an extra O atom in amorphous Ta39Al14N47, in one cell, at the highest saddle of the easiest endless path, with nearby atoms Al 1.90, Al 1.94, Ta 1.99 Å away, without zero-point energy | r²SCAN (remark: not checked against measurements; the glass itself settled at a site, which makes this unsure; a most stable site has a host atom moved to another place, and a lower one may have been missed; an unconverged hop may be higher; for H in metallic glasses such barriers are mostly above the measured ones; a learned potential made the glass) | energy barrier to diffusion E_diff: 2.48 eV
additional Br atom in a-Ta2N, ensemble average over cells, no zero-point contribution | PBEsol on rescaled r²SCAN geometries (remark: not checked against measurements; a cell of the glass isn't fully settled; the settled glass's own saddles weren't calculated, which makes the barrier unsure; a most stable site has a host atom moved to another place, and a lower one may have been missed; an unconverged hop may be higher; a site's energy may be too low, if the glass itself settled; for H in metallic glasses such barriers are mostly above the measured ones; a learned potential made the glass) | energy barrier to diffusion E_diff: 3.94 eV
additional S atom in a-W2N, ensemble average over cells, no zero-point contribution | r²SCAN (remark: not checked against measurements; a site's energy may be too low, if the glass itself settled; the glass itself settled at a saddle, which makes this unsure; a cell of the glass isn't fully settled; the settled glass's own saddles weren't calculated, which makes the barrier unsure; a most stable site has a host atom moved to another place, and a lower one may have been missed; an unconverged hop may be higher; leaves out a cell with no converged saddle; for H in metallic glasses such barriers are mostly above the measured ones; a learned potential made the glass) | energy barrier to diffusion E_diff: 3.85 eV
additional N atom in a-Ru70Ta30, in one cell, at the highest saddle of the easiest endless path, with nearby atoms Ru 1.97, Ru 2.00, Ru 2.01, Ru 2.09, Ta 2.13, Ta 2.59 Å away, without zero-point energy | r²SCAN (remark: not checked against measurements; the glass itself settled at a site, which makes this unsure; a most stable site has a host atom moved to another place, and a lower one may have been missed; for H in metallic glasses such barriers are mostly above the measured ones; a learned potential made the glass) | energy barrier to diffusion E_diff: 1.59 eV
additional C atom in a-TaN, ensemble average over cells, no zero-point contribution | RPBE on rescaled r²SCAN geometries (remark: not checked against measurements; a most stable site has a host atom moved to another place, and a lower one may have been missed; an unconverged hop may be higher; leaves out a cell with no converged saddle; for H in metallic glasses such barriers are mostly above the measured ones; a learned potential made the glass) | energy barrier to diffusion E_diff: 3.98 eV
additional Br atom in a-TiSi, in one cell, at the highest saddle of the easiest endless path, with nearby atoms Ti 2.42, Ti 2.52, Ti 2.55, Si 2.56, Ti 2.56, Si 2.77, Ti 2.77 Å away, without zero-point energy | r²SCAN (remark: not checked against measurements; a site's energy may be too low, if the glass itself settled; a most stable site has a host atom moved to another place, and a lower one may have been missed; an unconverged hop may be higher; the chain of hops may not join up in DFT; for H in metallic glasses such barriers are mostly above the measured ones; a learned potential made the glass) | energy barrier to diffusion E_diff: 2.73 eV
additional Cl atom in a-W2C, in one cell, at the highest saddle of the easiest endless path, with nearby atoms W 2.28, W 2.35, W 2.35, W 2.40, C 2.41, C 2.48, W 2.88 Å away, without zero-point energy | PBEsol on rescaled r²SCAN geometries (remark: not checked against measurements; a site's energy may be too low, if the glass itself settled; a most stable site has a host atom moved to another place, and a lower one may have been missed; for H in metallic glasses such barriers are mostly above the measured ones; a learned potential made the glass) | energy barrier to diffusion E_diff: 3.78 eV
additional C atom in a-Ta50Si20N30, ensemble average over cells, no zero-point contribution | r²SCAN (remark: not checked against measurements; a cell of the glass isn't fully settled; the settled glass's own saddles weren't calculated, which makes the barrier unsure; a most stable site has a host atom moved to another place, and a lower one may have been missed; for H in metallic glasses such barriers are mostly above the measured ones; a learned potential made the glass) | energy barrier to diffusion E_diff: 2.72 eV
an extra O atom in amorphous Ti42C17N41, in one cell, at the highest saddle of the easiest endless path, with nearby atoms Ti 1.85, Ti 2.02, Ti 2.12 Å away, without zero-point energy | r²SCAN (remark: not checked against measurements; a most stable site has a host atom moved to another place, and a lower one may have been missed; an unconverged hop may be higher; for H in metallic glasses such barriers are mostly above the measured ones; a learned potential made the glass) | energy barrier to diffusion E_diff: 3.85 eV
additional Ar atom in a-Ti35Si22N43, ensemble average over cells, no zero-point contribution | RPBE on rescaled r²SCAN geometries (remark: not checked against measurements; a most stable site has a host atom moved to another place, and a lower one may have been missed; leaves out a cell with no converged saddle; for H in metallic glasses such barriers are mostly above the measured ones; a learned potential made the glass) | energy barrier to diffusion E_diff: 4.16 eV
additional C atom in a-Ti47N33O20, ensemble average over cells, no zero-point contribution | PBEsol on rescaled r²SCAN geometries (remark: not checked against measurements; a site's energy may be too low, if the glass itself settled; a most stable site has a host atom moved to another place, and a lower one may have been missed; an unconverged hop may be higher; the chain of hops may not join up in DFT; for H in metallic glasses such barriers are mostly above the measured ones; a learned potential made the glass) | energy barrier to diffusion E_diff: 4.47 eV
additional N atom in a-Ru50Ta50, ensemble average over cells, no zero-point contribution | RPBE on rescaled r²SCAN geometries (remark: not checked against measurements; a most stable site has a host atom moved to another place, and a lower one may have been missed; for H in metallic glasses such barriers are mostly above the measured ones; a learned potential made the glass) | energy barrier to diffusion E_diff: 1.65 eV
additional F atom in a-WSi2, individual cell, highest-lying saddle on the easiest path for long-range transport, Si at 1.69, 2.31, 2.60 Å, zero-point vibrational energy omitted | RPBE on rescaled r²SCAN geometries (remark: not checked against measurements; a most stable site has a host atom moved to another place, and a lower one may have been missed; an unconverged hop may be higher; for H in metallic glasses such barriers are mostly above the measured ones; a learned potential made the glass) | energy barrier to diffusion E_diff: 2.69 eV
additional Cl atom in a-Ru72B28, ensemble average over cells, no zero-point contribution | RPBE on rescaled r²SCAN geometries (remark: not checked against measurements; a most stable site has a host atom moved to another place, and a lower one may have been missed; one hop may have a higher saddle; leaves out a cell with no converged saddle; for H in metallic glasses such barriers are mostly above the measured ones; a learned potential made the glass) | energy barrier to diffusion E_diff: 2.42 eV
additional Cl atom in a-Ta50N32O18, in one cell, at the highest saddle of the easiest endless path, with nearby atoms Ta 2.30, Ta 2.33, Ta 2.45, N 2.48, N 2.62, Ta 2.65, Ta 2.90 Å away, without zero-point energy | r²SCAN (remark: not checked against measurements; a cell of the glass isn't fully settled; the settled glass's own saddles weren't calculated, which makes the barrier unsure; a most stable site has a host atom moved to another place, and a lower one may have been missed; an unconverged hop may be higher; for H in metallic glasses such barriers are mostly above the measured ones; a learned potential made the glass) | energy barrier to diffusion E_diff: 5.53 eV
an extra Ar atom in amorphous TiSi, in one cell, at the highest saddle of the easiest endless path, with nearby atoms Ti 2.28, Ti 2.30, Ti 2.79 Å away, without zero-point energy | PBEsol on rescaled r²SCAN geometries (remark: not checked against measurements; a site's energy may be too low, if the glass itself settled; a most stable site has a host atom moved to another place, and a lower one may have been missed; for H in metallic glasses such barriers are mostly above the measured ones; a learned potential made the glass) | energy barrier to diffusion E_diff: 2.33 eV
additional N atom in a-Ta75Si25, ensemble average over cells, no zero-point contribution | RPBE on rescaled r²SCAN geometries (remark: not checked against measurements; the glass itself settled at a site, which makes this unsure; a most stable site has a host atom moved to another place, and a lower one may have been missed; for H in metallic glasses such barriers are mostly above the measured ones; a learned potential made the glass) | energy barrier to diffusion E_diff: 2.35 eV